crystal	space group	system	functional	remark	result
Cd2Zn3S2Te3	Cm	-	r²SCAN	-	calculated band gap 0.5 eV
TaPt	P4/mmm	(110) surface, 17.8 Å film	r²SCAN	-	work function 4.5 eV
Ge1 Nb2	I4/mcm	substitutional Hf impurity at the Nb site (HfNb), 1 in 16	rev-vdW-DF2	-	density of states within about 0.4 eV of the Fermi level 0.715 states/eV per atom
TaNb2Al9	C2/m	(100) surface, 8.5 Å film	BEEF-vdW	doubtful: it includes the strain energy of another functional's geometry	surface energy 2.4 J/m2
Ag1 Au1 Cu2 Sn2 (010) surface	Cmcm	12.6 Å film	r²SCAN	-	density of states within about 0.2 eV of the Fermi level 0.294 states/eV per atom
Sc1 Si1 Zr1	P4/nmm	-	SOGGA	doubtful: it includes the strain energy of another functional's geometry	formation energy -0.7 eV/atom
2H-NbSe$_2$	P6$_3$/mmc	substitutional P impurity at the Se site (PSe), 1 in 36	PET-OMAD-S (machine-learned potential)	doubtful: it includes the strain energy of another functional's geometry	substitution energy 1.5 eV
Co1 Nb2 Ru5 Ta2	Cm	-	r²SCAN	-	density 12.29 g/cm³; mean distance to the nearest neighbour 2.604 Å; lattice constant a 14.22 Å; lattice constant b 4.202 Å; lattice constant c 5.360 Å; β of the conventional cell 110.2 °
S4 Sn1 Ti1	P2$_1$/c	-	PBEsol	-	bulk modulus 93 GPa
Hg1 S2 Sn1 (11$\bar{2}$0) surface	R$\bar{3}$m	3.6 Å film	r²SCAN	-	calculated band gap 2.0 eV
Ga2 La5 (001) surface	C2/c	4.3 Å film	mBEEF	-	density of states within about 0.2 eV of the Fermi level 1.144 states/eV per atom
zincblende BeO (110) surface	-	8.1 Å film	LDA	-	surface energy 1.9 J/m2
La3 Pt2 Si4	C2/m	neutral vacant La site (VLa) (site 1 of 2), 27-atom cell	r²SCAN	-	mean outward shift of the defect site's first shell of neighbours 0.029 Å; largest shift of a host atom 0.084 Å
Ag4 Pt8 S1 Se15	Pm	-	HSE06	-	density of states within about 0.4 eV of the Fermi level 0.422 states/eV per atom
Al15 Ga12 Si1 Sr4	Imm2	-	LDA	-	density of states within about 0.4 eV of the Fermi level 0.295 states/eV per atom
Cu1 Li14 Mn1 O9	P3	-	HSE12s	doubtful	calculated band gap 1.6 eV
Br4 Fe1 Na2	Cmmm	substitutional Cl impurity at the Br site (ClBr) (5-fold site), 12.5% Cl	HSE06	doubtful: the cells may be in different spin or electronic states, so their differences needn't come from the stated change	lattice constant b 11.76 Å; lattice constant c 3.963 Å
Al1 C2 Si1 Ti4 (11$\bar{2}$0) surface	P$\bar{6}$m2	6.1 Å film	PBEsol	-	surface energy 2.7 J/m2
Ni1 Pt1 Si2 Ti2	R3m	substitutional Y impurity at the Ti site (YTi) (10-fold site), 1 in 8	r²SCAN	-	substitution energy 0.9 eV
Ti2CoIr3	Pmn21	-	LDA	doubtful: it includes the strain energy of another functional's geometry	energy of mixing from TiIr2 and TiCo2 in the Pnma structure -0.019 meV/atom
Y5Zr3N8	R-3m	Hf substituting for Zr, 1 in 6	r²SCAN	-	substitution energy 0.0 eV
NbWSe3Te	P3m1	neutral Se vacancy (site 2 of 6), 48-atom cell, from the pure elements	PET-MAD-S 1.6 (machine-learned potential)	doubtful: it includes the strain energy of another functional's geometry	formation energy 3.9 eV
Al3 Ga1 P3 Sb1	P3m1	neutral vacant Ga site (VGa), 32-atom cell	mTASK	doubtful: the moment doesn't fit the electron count, so bands are partly filled on this k-mesh	net spin moment of the cell 1.222 μB; largest spin moment on one atom 0.352 μB
Ge3 Mg4 Sn1 Sr2	P$\bar{4}$m2	neutral vacant Mg site (VMg) (site 3 of 3), 30-atom cell, from the pure elements	optB86b-vdW	doubtful: it includes the strain energy of another functional's geometry	formation energy 0.5 eV